Simulation summary

| Crystal | Symmetry | Case | Functional | Remark | Surface energy [J/m²] |
|---|---|---|---|---|---|
| GaAlS<sub>3</sub> | C2/m, no. 12 | (001) surface, 13.8 Å thick | DFT-LDA | doubtful: it includes the strain energy of another functional's geometry | 0.83 |